With DFT-HSE06, we obtain for a neutral Ge vacancy (site 6 of 8) in Sn7SiGe8 in P1 (32-atom cell) a theoretical gap between filled and empty levels of 0.000 eV.
Calculations on a (100)-oriented tetragonal MgZn₄Se₅ surface in No. 82 (18.0 Å film) with r²SCAN+D4+SOC (remark: doubtful: it includes the strain energy of another functional's geometry) yield a surface energy of 0.89 J/m2.
With r²SCAN+rVV10, we obtain for Pd substituting for Li (Pd(Li)) in tetragonal Li₂CrF₆ in No. 136 (1 in 8) a substitution energy of 4.31 eV.
Calculations on orthorhombic Sc₃AlO in No. 47 with DFT-r2SCAN yield a density of states within about 0.4 eV of the Fermi level of 0.541 states/eV per atom, a shear modulus (Hill average) of 47.96 GPa, a Young's modulus (Hill average) of 123.6 GPa, a Poisson's ratio (Hill average) of 0.289, a longitudinal speed of sound in a polycrystal of 6.845 km/s and a transverse speed of sound in a polycrystal of 3.731 km/s.
With optB86b-vdW, we obtain for the (100) surface of SrRu2SiP in I4mm (4.1 Å film) a work function of 4.15 eV.
With WC, we obtain for monoclinic Si₃CO₈ in No. 5 a theoretical band gap of 6.24 eV.
Calculations on vanadium substituting for Sn (site 2 of 2) in trigonal Sn₄GeSe₁₀ in No. 164 (1 in 12) with DFT (LDA) (remark: doubtful: it includes the strain energy of another functional's geometry) yield a substitution energy of -0.57 eV.
With DFT-r2SCAN, we obtain for a (010)-oriented orthorhombic Ga₅P₂Sb₃ surface in No. 44 (10.3 Å film) an electron affinity of 4.29 eV.